Calculated properties

## Ba₂GeO₄ (P2₁/c), (11-1) surface
DFT-r2SCAN results
surface energy: 0.74 J m-2

## Cs₇O₂I₃ (Cmmm), (021) surface
r2SCAN+rVV10 results
surface energy: 0.21 J m-2

## NaBiTe₂ (Fd-3m), (110) surface
DFT-r2SCAN results
surface energy: 0.30 J m-2

## MgBe25Te26 (P3), (13-40) surface
DFT-r2SCAN results
surface energy: 0.38 J m-2